Calculated properties

- 4H-SiC(0001), with one H on each top Si atom, after adsorbing 12.2 O per nm², periodic surface cell, 0.98 nm² in area: HSE06//r²SCAN+rVV10 (remark: a rebuilt layer, which a real surface needn't reach; on the hexagonally stacked one of this polytype's two terraces; r2SCAN+rVV10 missed its lab check on level shifts) highest occupied energy level in the top half of the slab with respect to vacuum -4.78 eV, conduction band minimum of the slab's upper half relative to vacuum -0.57 eV
- dimerized Si(100) (2×1) fully covered by OH/H pairs, one per dimer, with the OH groups in line along one side of the row, C atom (in CH4O2S, which has no bond to the surface; bonded to 3 H and S) of reacted MeSO3H (split into CH4O2S (with no bond to the surface) and O (on Si)), adsorbed at an areal density of 0.85/nm²: r²SCAN ΔSCF on r²SCAN+rVV10 geometries (remark: its lab check passed, but had no case like this; other products may be lower) binding energy Eb of the carbon 1s level with respect to the vacuum level of the surface without adsorbates (calibrated to one measured line) 289.64 eV
- bare AlN(11-20), reaction Ge (adatom) + Al (top layer) → Ge (top layer) + Al (adatom) (an adatom's exchange into the top layer), slab model with a 1.07 nm² lateral cell: rev-vdW-DF2//r²SCAN+rVV10 (remark: not checked against measurements; a higher saddle may lie on the way) barrier height 2.53 eV, activation energy of the reverse reaction 1.39 eV
- B-tantalum(V) oxide, silicon substituting for oxygen, occupying 4e with 2 Ta neighbours at an average 1.91 Å: r²SCAN with HSE06 band edges (remark: a lower state may be missing; a further charge may be stable) highest stable charge state 6 e
- yttrium-doped wurtzite Zn0.67Mg0.33O (12.5% of the cation sites) with 6.25% compensating cation vacancies, cell and ions relaxed to zero stress, one Zn23Mg16Y6O48 SQS cell, single ferroelectric domain: r2SCAN meta-GGA (remark: the same calculation in r2SCAN+rVV10 missed its lab check; uncertain, as one strain is very soft) piezoelectric tensor component d33 22.2 pm/V, piezoelectric tensor component d31 -9.8 pm/V, piezoelectric tensor component d15 -13.4 pm/V
- gas-phase reaction Zr(NHiPr)(NMe2)3 → Zr(NH2)(NMe2)3 + propene: transition-state theory on CCSD(T)//PBE0-D3(BJ) (remark: not checked against measurements) log10(k∞/s⁻¹) at 200 °C -18.3, log10(k∞/s⁻¹) at 300 °C -12.8, log10(k∞/s⁻¹) at 400 °C -8.9
- model ruthenium native oxide, disordered RuO2 on Ru(0001), OH density 3.8 per nm², reaction HfCl4 → HfCl3* + Cl* at a full inhibitor layer of aniline (bound by aniline + OH* → C6H6N* + H2O; 3.8 per nm²), less one molecule per cell,, 1.57 nm² supercell, gas pressure 10 Pa: transition-state theory on r²SCAN+rVV10 (remark: not checked against measurements; an upper limit; its electronic state is in doubt; one patch of a glass that a learned potential made; with estimated vibrations) log10 of net reaction events per site per second at 150 °C, disregarding competing reactions 4.2, log10 of net reaction events per site per second at 250 °C, disregarding competing reactions 4.1, log10 of net reaction events per site per second at 350 °C, disregarding competing reactions 4.1
- one titanium atom incorporated on the niobium sublattice of NbSi2 at 0.7 Å below the silicon-terminated (10-12) face: r²SCAN+rVV10 on rescaled rev-vdW-DF2 geometries (remark: the same calculation in rev-vdW-DF2 missed its lab check on pure metals) reaction energy ΔE for host + Ti(s) → Ti-substituted host + Nb(s) -0.01 eV, E_segr from a like site at 4.1 Å depth to this site (negative if exothermic) -0.12 eV
- the reaction AlHCl2* → AlCl2* + H* on W(110): RPBE//rev-vdW-DF2 (remark: this method puts whole depositions too far uphill; a pose with a barely broken bond is lower) energy of reaction with all species adsorbed separately 0.28 eV
- ZrO2 in Pca21, interstitial Al, with the pure elements as reservoirs: rev-vdW-DF2 with HSE06 band edges (remark: a lower state may be missing; not checked against measurements) formation energy for EF in the middle of the band gap -0.17 eV, most stable charge state with the Fermi level at midgap 3 e
- α-cristobalite SiO2(101) with 4.9 single silanols per nm², reaction O-Hf(NEtMe)3* + MeOH → O-Hf(NEtMe)2(OMe)* + HNEtMe (co-reactant's ligand exchange; following O-H* + Hf(NEtMe)4 → O-Hf(NEtMe)3* + HNEtMe; the grafted Hf is bonded to one O and one OH of the surface), 1.63 nm² cell: r²SCAN+rVV10 ZPE contribution to the surface reaction barrier Ea, referenced to the adsorbed reactant -0.11 eV, change in the transition-state energy on including ZPE, versus separated reactants -0.07 eV, ZPE correction to the adsorption energy of the unreacted adsorbed state 0.03 eV, ZPE correction to the reaction energy, separated reactants → separated products 0.04 eV
- amorphous Al2O3 with 7.2 OH per nm², reaction [C5H7O2]* + HfCl4 → Cl* + [C5H7O2]HfCl3* at a full inhibitor layer of acetylacetone (enol) (bound by Hacac + OH* → C5H7O2* + H2O; 3.6 per nm²), 1.11 nm² cell: rev-vdW-DF2//r²SCAN+rVV10 (remark: not checked against measurements; an unconfirmed saddle; one patch of a glass that a learned potential made; the slab has a lower form) ΔE‡ relative to the separated reactants -0.08 eV, reaction barrier from the adsorbed state 1.34 eV
- V2GeC in P63/mmc, r2SCAN structure: HSE06 hybrid DFT ⟨vF⟩ 4.87 ×10⁵ m/s
- polar o-HfO2 with 6.25% of the cations replaced by La and 1.56% of the O sites left vacant as compensation, (001) film with εxx = εyy = +2% in the film plane, one quasirandom Hf30La2O63 supercell, monodomain, index 1 for the long axis, index 3 for the polarization direction relative to fluorite: r2SCAN meta-GGA (remark: not checked against measurements) elastic stiffness C44 82 GPa, elastic stiffness C55 44 GPa, elastic stiffness C66 88 GPa
- the reaction Al(N(CH3)2)2F* → Al(N(CH3)2)F* + N(CH3)2* on Al/Ir-terminated IrAl(110): harmonic transition-state theory on r²SCAN+rVV10//rev-vdW-DF2 (remark: the same calculation in rev-vdW-DF2 missed its lab check on barriers) log₁₀ of the forward rate constant kf (s⁻¹) at 200 °C 4.7, log₁₀ of the forward rate constant kf (s⁻¹) at 300 °C 6.2, log₁₀ of the forward rate constant kf (s⁻¹) at 400 °C 7.3, log10 of the site-normalized backward rate constant in s⁻¹ at unit coverages, 300 °C 6.1, log10 of the reactive uptake coefficient per gas-surface collision at T = 300 °C 0.0
- gaseous LaI2⁻, singlet, anion of: lanthanum diiodide: ωB97X-D3(BJ) ZPVE 0.022 eV
- polar orthorhombic (Pca21) HfO2 with Al on 12.5% of the cation sites and compensating vacancies on 3.12% of the O sites, (111) film at 0% biaxial strain, one quasi-random Hf28Al4O62 cell, single domain, axis 1 the long one and 3 along the polarization as counted from fluorite: r²SCAN+rVV10 (remark: not checked against measurements; a more distorted form of the stress-free polar phase is lower) elastic stiffness C44 86 GPa, elastic stiffness C55 52 GPa, elastic stiffness C66 103 GPa
- SiMe2(NMe2)2 adsorbed on bare θ-TaN(0001), ending in Ta, coverage 1.12 per nm², reacted: split into SiC4H12N (on Ta) and C2H6N (on Ta), 1 Si-N bond opened: vdW-DF2 (remark: the same calculation in r2SCAN+rVV10 missed its lab check; the surface is metastable, as it has a lower form; other products may be lower) reactive adsorption energy from the gas (negative if exothermic) -1.80 eV
- [Ge(C2H4NO2)(OH)5]²⁻(aq), octahedral, singlet, ligand bound by 1 amine N; ligand, in any protonation state: glycinate: B3LYP-D4/C-PCM with no outer waters Ge–N coordination bond length for the ligand's amine group 2.196 Å, smallest Ge–O bond length to a hydroxido ligand 1.886 Å, max. germanium–hydroxide bond length r(Ge–OH) 1.905 Å
- HfCl4···SiH(OSiH3)3 reactant complex leading to Hf(Si(OSiH3)3)Cl3 and HCl in the gas phase, singlet; second reactant: a molecular model of a hydride; surface modeled: silica: PW6B95-D3(BJ)//ωB97X-D3(BJ) (remark: not checked against measurements) H(298 K) − ΣH(free reactants, 298 K) -78.1 kJ mol⁻¹
- half-Heusler MgNiBi: HSE06 hybrid DFT (remark: not checked against measurements) Sharvin conductance per unit area through the (001) plane 0.666 ×10¹⁵ S/m², Sharvin conductance per unit area through the (110) plane 0.656 ×10¹⁵ S/m², Sharvin conductance per unit area through the (111) plane 0.684 ×10¹⁵ S/m², ⟨G/A⟩ in the ballistic limit, averaged over all plane normals 0.669 ×10¹⁵ S/m²
- CaIn in I4/mmm, no. 139, crystal structure from r2SCAN: PBEsol + Boltzmann transport with a constant mean free path (remark: the same calculation in r2SCAN missed its lab check; a component's sign depends on the scattering that is assumed; so anisotropic that a polycrystal's value can lie far from the mean) ordinary RH (B ∥ a, B → 0, 295 K) 2.88 ×10⁻¹⁰ m³/C, low-field ordinary Hall coefficient RH at 295 K for B ∥ c 1.74 ×10⁻¹⁰ m³/C, ordinary Hall coefficient R0 in the weak-field limit at 295 K, averaged over directions (negative for electron-like carriers) 2.50 ×10⁻¹⁰ m³/C
- clean (0001) facet of Ru, reaction RuO4 → RuO3* + O* at a full inhibitor layer of hexanethiol (bound by HexSH → C6H13S* + ½ H2; 5.7 per nm²), less one molecule per cell,, 1.57 nm² of surface per supercell: r²SCAN+rVV10 (remark: an unconfirmed saddle) shorter active Ru-O distance in the transition state 1.95 Å, larger reactive Ru-O separation at the transition state 2.43 Å
- CH2C(O)CHO* + O* -> CH2C(O)CO* + OH* on Cu (111): harmonic transition-state theory on r²SCAN+rVV10//rev-vdW-DF2 (remark: the same calculation in rev-vdW-DF2 missed its lab check on barriers) log10 of the forward reaction rate per site in s⁻¹ at unit coverages and 200 °C 0.7, log10 of the forward reaction rate per site in s⁻¹ at unit coverages and 300 °C 3.0, log10 of the forward reaction rate per site in s⁻¹ at unit coverages and 400 °C 4.6, log10 of the site-normalized backward rate constant in s⁻¹ at unit coverages, 300 °C 1.6